Compound	Case	Method	Remark	¹⁷O quadrupole coupling C_Q (eQV_zz/h) [MHz]
amorphous-phase InGaZnO₄	O atom (bonded to 2 In and 1 Zn; 3.25 Å from the defect) at an O vacancy (charge 0; the missing O was bonded to 2 In, 1 Ga and 1 Zn; nearest metals Ga at 1.4 Å, In at 2.0 Å, Zn at 2.5 Å, In at 2.7 Å and Zn at 3.2 Å)	LAK on r2SCAN geometries	such values missed their lab check; a learned potential made the glass	5.36